Computed values

r2SCAN+rVV10 gives vacancy-compensated Y-doped Pca2₁ Hf0.5Zr0.5O2, Y on 6.25% of cation sites and vacancies on 1.56% of O sites ((111) film, εxx = εyy = +2%, single SQS cell (Hf15Zr15Y2O63)) a density of 7.844 g/cm³ and an effective polar phonon frequency of 276 cm-1.
rev-vdW-DF2 gives solid Mo(C8H12Ge)(CO)3 (C8H12Ge has SMILES [CH2-][Ge]([CH3])([CH3])[c]1cc[cH-]c1) (P-1 molecular crystal with 4 formula units in the primitive unit cell) a density of 1.925 g/cm³.